monolayer MoSSe (S side down) on Ag(100)
functional: r2SCAN+rVV10 with HSE06 band edges
remark: this method failed a lab check: a barrier's change between two contacts, against spectra
barrier height ΦBn: 0.319 eV
barrier height ΦBp: 1.63 eV

cubic Cu(110)/cubic Lu2O3(110)
functional: r2SCAN+rVV10 with HSE06 band edges
remark: this method failed a lab check: a barrier's change between two metals on one substrate
barrier height ΦBn: 2.09 eV
barrier height ΦBp: 3.63 eV

RuO2 contact to Ge(111)
functional: r2SCAN with HSE06 band edges
remark: this method failed a lab check: a barrier's change between two nitrides or other such compounds on Si or Ge
barrier height ΦBn: 0.394 eV
barrier height ΦBp: 0.258 eV

amorphous Si0.9Al0.1O1.95 on GaN
functional: r2SCAN with hybrid band edges
remark: a learned potential made the glass; this method failed a lab check: barrier for electrons
conduction-band offset ΔEc (barrier for electrons): 4.37 eV

Fd-3m ScNi2(100) on Fm-3m Cs2PbCl6(100)
functional: r2SCAN+rVV10 with HSE06 band edges
remark: this method failed a lab check: a barrier's change between two metals on one substrate
barrier height ΦBn: 0.599 eV
barrier height ΦBp: 1.82 eV

P63/mmc Hf(10-10) on Pnma SrCaSn(101), fit 2
functional: r2SCAN+rVV10 with HSE06 band edges
remark: this method failed a lab check: a barrier's change between two metals on one substrate
barrier height ΦBn: 0.0938 eV
barrier height ΦBp: 0.525 eV

cubic Al(110)/orthorhombic KCuO2(110)
functional: r2SCAN+rVV10 with HSE06 band edges
remark: this method failed a lab check: a barrier's change between two metals on one substrate
barrier height ΦBn: 0.545 eV
barrier height ΦBp: 2.40 eV

tetragonal ZrH2(101)/cubic InAs(110), coincidence cell 2
functional: r2SCAN+rVV10 with HSE06 band edges
remark: this method failed a lab check: a barrier's change between two metals on one substrate
barrier height ΦBn: -0.636 eV
barrier height ΦBp: 0.927 eV

monoclinic Cu6Sn5(110)/cubic CaSe(100)
functional: r2SCAN+rVV10 with HSE06 band edges
remark: this method failed a lab check: a barrier's change between two metals on one substrate
barrier height ΦBn: 0.912 eV
barrier height ΦBp: 1.93 eV

P63/mmc Os(10-10) on I41/amd NbBO4(100), fit 2
functional: r2SCAN+rVV10 with HSE06 band edges
remark: this method failed a lab check: a barrier's change between two metals on one substrate
barrier height ΦBn: 1.02 eV
barrier height ΦBp: 3.28 eV

cubic Al(110)/monoclinic Zn3Mo2O9(001)
functional: r2SCAN+rVV10 with HSE06 band edges
remark: this method failed a lab check: a barrier's change between two metals on one substrate
barrier height ΦBn: 0.759 eV
barrier height ΦBp: 3.65 eV

VN(100)/ML TiS3 junction
functional: r2SCAN+rVV10 with HSE06 band edges
remark: the sheet didn't stay whole; this method failed a lab check: a barrier's change between two contacts, against spectra
barrier height ΦBn: 0.0890 eV
barrier height ΦBp: 1.03 eV

orthorhombic NiSi(001)/orthorhombic Ba3P4(010), coincidence cell 2
functional: r2SCAN+rVV10 with HSE06 band edges
remark: this method failed a lab check: a barrier's change between two metals on one substrate
barrier height ΦBn: 0.407 eV
barrier height ΦBp: 0.663 eV

cubic YPd3(100)/orthorhombic BaH2(001), coincidence cell 2
functional: r2SCAN+rVV10 with HSE06 band edges
remark: this method failed a lab check: a barrier's change between two metals on one substrate
barrier height ΦBn: 0.845 eV
barrier height ΦBp: 3.04 eV

P6/mmm YCu5(0001) on P-4m2 AlInAs2(001) [zincblende (100)]
functional: r2SCAN+rVV10 with HSE06 band edges
remark: this method failed a lab check: a barrier's change between two metals on one substrate
barrier height ΦBn: 0.456 eV
barrier height ΦBp: 0.942 eV

a-P2O5 deposited on 4H-SiC
functional: r2SCAN with hybrid band edges
remark: a learned potential made the glass; this method failed a lab check: barrier for electrons
conduction-band offset ΔEc (barrier for electrons): 5.32 eV